Simulation summary

PBEsol gives BaSiSe3 (space group C2/m) a bulk elastic modulus of 29 GPa.

LDA gives HfZr2Cu (space group P4/mmm) a bulk elastic modulus of 124 GPa.